DFT results

Compound & System & Theory & Remark & Gibbs energy of the product complex relative to the separated reactants (25 °C) [kJ/mol] \\
\hline
aqueous AlCl2(H2O)-OAl(OH)2(H2O) + HF2⁻ reaction (Al–O cleavage, Al2O3 cluster model) & with 3 extra explicit water molecules and 1 M etchant, route where the new group first attaches to the metal & ωB97M-V/C-PCM//B3LYP-D4 & this method missed its lab check; includes the metal's uptake of water; the metal may hold too few waters; forms with a further bridge, which can be much lower, were left out & -101.3 \\
aqueous cleavage of the Si-As bond of SiH2(OH)-AsH2 (a cluster model of arsenic-doped silicon) by F⁻ with NH4⁺ & 3 further explicit waters, etchant at 1 mol/L, its parts already together, associative path & ωB97M-V/SMD//B3LYP-D4 & this method missed its lab check & -41.8 \\
aqueous cleavage of the Si-H bond of Si-H at a corner of a ten-atom cage cut from silicon and capped with H, as on a (111) face (a cluster model of silicon) by NH2O⁻ & 3 further explicit waters, etchant at 1 mol/L, associative path & LC-ωPBE-D3(BJ)/SMD//B3LYP-D4 & this method missed its lab check & 8.7 \\
aqueous Hf(OH)$_3$-OHf(OH)$_3$ + F⁻ reaction (Hf–O cleavage, HfO$_2$ cluster model) & 2 further explicit waters, etchant at 1 mol/L, a path on which the metal first binds the new group & r²SCAN-D4/SMD//B3LYP-D4 & this method missed its lab check; includes the metal's uptake of water; the metal may hold too few waters; forms with a further bridge, which can be much lower, were left out & -66.6 \\
aqueous cleavage of the Si-Ge bond of Si(OH)2-Ge on an edge of a ten-atom cage cut from silicon and capped with H, as on a (100) face, with Si elsewhere (a cluster model of SiGe) by HF2⁻ & 3 further explicit waters, etchant at 1 mol/L, associative path & r²SCAN-D4/SMD//B3LYP-D4 & this method missed its lab check & -73.7 \\
Si-O bond rupture in the Si(C$_2$H$_5$)(OH)$_2$-OSiH$_3$ model cluster by H$_3$PO$_4$-assisted water attack in aqueous solution, representing a low-k film or a silane monolayer & 3 further explicit waters, etchant at 1 mol/L, associative path & ωB97M-V/C-PCM//B3LYP-D4 & this method missed its lab check & 35.9 \\
silicon–carbon bond rupture by HF together with a second HF in water for the Si(OH)$_2$F–CH$_3$ cluster representing a low-k organosilicate & 3 further explicit waters, etchant at 1 mol/L, its parts already together, associative path & LC-ωPBE-D3(BJ)/SMD//B3LYP-D4 & this method missed its lab check & -75.1 \\
reaction of HF with Si(OH)$_2$F–OSi(OH)$_3$ (model compound for SiO$_2$) that cleaves the Si–O linkage in aqueous solution & 2 further explicit waters, etchant at 1 mol/L, associative path & LC-ωPBE-D3(BJ)/SMD//B3LYP-D4 & this method missed its lab check & 18.9 \\